Simulation summary

* GaVBr<sub>4</sub> (C2/m, #12): HSE06 computed minimum direct energy gap 1.05 eV
* ZnBeF<sub>4</sub> (I-4, #82): HSE06 computed minimum direct energy gap 8.21 eV, computed band gap including spin-orbit coupling 8.09 eV
* RhPoCl (C2/m, #12): HSE06 computed minimum direct energy gap 1.65 eV, computed band gap including spin-orbit coupling 1.32 eV, computed SOC-corrected minimum direct gap 1.51 eV
* HfGe<sub>2</sub>O<sub>6</sub> (C2/c, #15): GW (G₀W₀@r²SCAN) computed minimum direct energy gap 7.07 eV, Z(VBM) 0.78, spectral weight of the quasiparticle peak at the CBM 0.84, computed band gap including spin-orbit coupling 7.04 eV, computed SOC-corrected minimum direct gap 7.07 eV
* Cs2Li2NpS4 (C2/m): HSE06 computed minimum direct energy gap 2.77 eV
* MgNb<sub>2</sub>Co<sub>3</sub>Sb<sub>3</sub> (Cc, #9): HSE06 computed minimum direct energy gap 1.49 eV, computed band gap including spin-orbit coupling 1.47 eV, computed SOC-corrected minimum direct gap 1.49 eV
* CeFeBr6 (P-31m): HSE06 computed minimum direct energy gap 2.06 eV
* Ruddlesden–Popper Li<sub>2</sub>La<sub>2</sub>Ti<sub>3</sub>O<sub>10</sub>: HSE06 computed minimum direct energy gap 3.79 eV, computed band gap including spin-orbit coupling 3.64 eV [experiment: band gap 3.64 eV (powder)]
* NaLaSe<sub>4</sub> (P4/nbm, #125): r²SCAN+rVV10 computed minimum direct energy gap 1.61 eV
* Lu2MgWO6 (P1): HSE06 computed minimum direct energy gap 1.84 eV
* SnN<sub>2</sub>I<sub>2</sub> (C2/m, #12): r²SCAN+rVV10 computed minimum direct energy gap 2.62 eV, computed band gap including spin-orbit coupling 2.17 eV
* Li<sub>2</sub>PuSbSe<sub>4</sub> (P2/m, #10): r2SCAN computed minimum direct energy gap 0.77 eV, computed band gap including spin-orbit coupling 0.62 eV